Calculated properties

Compound	Symmetry	Case	Method	Remark	Result	observed
Na₂SrCdSb₂	P4̄m2	-	AK13	doubtful	directional harmonic mean hole mass ⟨1/m_h*⟩⁻¹ 0.580 m_e	-
ordered Zr₀.₅Ti₀.₅O₂	Pmmm	uniaxially strained by -2.4% along [010]	r²SCAN	-	directional harmonic mean hole mass ⟨1/m_h*⟩⁻¹ 2.056 m_e; strain-induced change in total energy 9.102 meV atom⁻¹; uniaxial stress σ (positive in tension) -10.15 GPa	-
ordered Hg₀.₅Cd₀.₅S₀.₇₅Se₀.₂₅	Pmm2	-	TASK	-	directional harmonic mean hole mass ⟨1/m_h*⟩⁻¹ 0.303 m_e	-
h-BN	-	-	LDA	doubtful	directional harmonic mean hole mass ⟨1/m_h*⟩⁻¹ 0.920 m_e	-
ordered LaCd₀.₅Zn₀.₅AsO	P4̄m2	-	PBEsol	-	directional harmonic mean hole mass ⟨1/m_h*⟩⁻¹ 0.307 m_e; modulus of rigidity (Hill average) 37.37 GPa; modulus of elasticity (Hill average) 95.75 GPa; elastic constant C11 164.4 GPa; elastic constant C12 40.54 GPa	-
AlN	Fm-3m	-3% uniaxial strain along [110]	r²SCAN	-	directional harmonic mean hole mass ⟨1/m_h*⟩⁻¹ 0.582 m_e; strain-induced change in total energy 15.01 meV atom⁻¹; uniaxial stress σ (positive in tension) -19.85 GPa	-
HP1-SiS₂	-	+3.6% shear, axes [010] and [100]	TASK	-	directional harmonic mean hole mass ⟨1/m_h*⟩⁻¹ 1.932 m_e	-
wurtzite CdS	-	(101̄0) in-plane biaxial strain of -2%	PBEsol	-	directional harmonic mean hole mass ⟨1/m_h*⟩⁻¹ 0.327 m_e; strain-induced change in total energy 5.338 meV atom⁻¹; mean biaxial stress (tension positive) -1.577 GPa	unstrained CdS (wurtzite, P63mc): hole mass = 0.8 m_e
Sc₃Ga₂Al₂N₇	R3m	-	PBEsol	-	directional harmonic mean hole mass ⟨1/m_h*⟩⁻¹ 0.588 m_e	-
COSe	R3m	+4.5% biaxial (101̄0) strain at constant perpendicular cell length	LDA	doubtful	directional harmonic mean hole mass ⟨1/m_h*⟩⁻¹ 1.999 m_e	-
BaMoS₄	I4₁/a	-	r²SCAN	-	directional harmonic mean hole mass ⟨1/m_h*⟩⁻¹ 1.281 m_e	-
GaB3N4	Imm2	at 2 GPa	r2SCAN+D3(BJ)	doubtful	directional harmonic mean hole mass ⟨1/m_h*⟩⁻¹ 0.740 m_e	-
ordered Cd₀.₆Mg₀.₄S₀.₂Te₀.₈	Cm	-	PBEsol+D3(BJ)	doubtful	directional harmonic mean hole mass ⟨1/m_h*⟩⁻¹ 0.276 m_e	-
SiSSe	P2₁/c	uniaxially strained by +2% along [001]	LDA	-	directional harmonic mean hole mass ⟨1/m_h*⟩⁻¹ 1.359 m_e; strain-induced change in total energy 1.290 meV atom⁻¹; uniaxial stress σ (positive in tension) 1.101 GPa	-
Bi2YInO6	Pc	+2.4% biaxial strain in the (001) plane, other dimensions held	r²SCAN	doubtful	directional harmonic mean hole mass ⟨1/m_h*⟩⁻¹ 2.154 m_e	-
InGa₆P₄As₃	R3m	-	HLE17	-	directional harmonic mean hole mass ⟨1/m_h*⟩⁻¹ 0.218 m_e	-
ordered Fr₂KI₀.₅Cl₂.₅	P3̄m1	-	SCAN+rVV10	-	directional harmonic mean hole mass ⟨1/m_h*⟩⁻¹ 1.845 m_e	-
CaTiN2O8	P-3	-	r²SCAN	-	directional harmonic mean hole mass ⟨1/m_h*⟩⁻¹ 1.570 m_e; modulus of rigidity (Hill average) 49.87 GPa; modulus of elasticity (Hill average) 123.6 GPa; elastic constant C11 173.4 GPa; elastic constant C12 27.93 GPa	-
C₂ClNO	P1̄	-	MGGAC	doubtful	directional harmonic mean hole mass ⟨1/m_h*⟩⁻¹ 5.925 m_e	-
C10H4O2S4	P-1	-	r2SCAN+rVV10	-	directional harmonic mean hole mass ⟨1/m_h*⟩⁻¹ 3.033 m_e	-
CaB4O7	Cmcm	+2.4% biaxial strain in the (001) plane	PBEsol	-	directional harmonic mean hole mass ⟨1/m_h*⟩⁻¹ 2.707 m_e; strain-induced change in total energy 11.44 meV atom⁻¹; mean biaxial stress (tension positive) 9.241 GPa	-
K₂H₂Te	C2/c	-	r²SCAN	doubtful	directional harmonic mean hole mass ⟨1/m_h*⟩⁻¹ 4.312 m_e	-
KBa₂BiO₅	Immm	(010) in-plane biaxial strain of -0.5%	LAK	doubtful	directional harmonic mean hole mass ⟨1/m_h*⟩⁻¹ 1.908 m_e	-
moganite (SiO₂)	-	ε = +3% along [100], all other strain components zero	r²SCAN	doubtful	directional harmonic mean hole mass ⟨1/m_h*⟩⁻¹ 3.550 m_e	-
C₄S₆	P2₁/c	at 1.5 gigapascals	r2SCAN+D3(BJ)	-	directional harmonic mean hole mass ⟨1/m_h*⟩⁻¹ 1.588 m_e	-
C₁₈H₄F₄N₄S₄	P1̄	at 4.5 gigapascals	LDA	-	directional harmonic mean hole mass ⟨1/m_h*⟩⁻¹ 1.291 m_e	-
Sc₂GaF₉	P3̄m1	-	HSE06	doubtful	directional harmonic mean hole mass ⟨1/m_h*⟩⁻¹ 3.075 m_e	-
NaSbV₄O₁₂	P1̄	(001) in-plane biaxial strain of +3%	PBEsol	doubtful	directional harmonic mean hole mass ⟨1/m_h*⟩⁻¹ 5.011 m_e	-
LiYTi2O6	R3	-	r²SCAN	doubtful	directional harmonic mean hole mass ⟨1/m_h*⟩⁻¹ 6.259 m_e	-
C₈H₇IO₂Ru	P1̄	-	LDA	doubtful	directional harmonic mean hole mass ⟨1/m_h*⟩⁻¹ 9.270 m_e	-
Sn₃Cl₄Br₂	P3̄m1	-	LDA (VWN)	-	directional harmonic mean hole mass ⟨1/m_h*⟩⁻¹ 1.610 m_e	-
SnCd₃S₄	Pm	-	TM	doubtful	directional harmonic mean hole mass ⟨1/m_h*⟩⁻¹ 1.104 m_e	-